compound	space group	theory	result
ArCr2CCl2	P-3m1	r2SCAN+rVV10	mass density 3.69 g/cm3; energy above the convex hull of competing phases 21 meV atom⁻¹; atomization energy per atom 3.70 eV atom⁻¹
IrPb	P6_3/mmc	PBE	mass density 15.31 g/cm3; energy above the convex hull of competing phases 290 meV atom⁻¹; atomization energy per atom 4.85 eV atom⁻¹; DOS(EF) 0.53 per eV per atom
ThMn	P2_1/m	r²SCAN	mass density 9.71 g/cm3; energy above the convex hull of competing phases 101 meV atom⁻¹; atomization energy per atom 4.50 eV atom⁻¹; DOS(EF) 0.97 per eV per atom
Cs2AlH5	P4/mmm	r²SCAN	mass density 3.11 g/cm3; energy above the convex hull of competing phases 9 meV atom⁻¹; atomization energy per atom 2.40 eV atom⁻¹